Simulation summary

formula; symmetry; functional; result
BaYO2Cl; P4mm; PBEsol; "Voigt–Reuss–Hill shear modulus 19.88 GPa; isotropic Young's modulus in the Voigt–Reuss–Hill (VRH) scheme 52.56 GPa; stiffness matrix element C11 103.6 GPa; stiffness matrix element C12 48.63 GPa; stiffness matrix element C13 36.52 GPa"
AlAgAu₅; P4/mmm; PBEsol+D3(BJ); theoretical electronic band gap 0.00 eV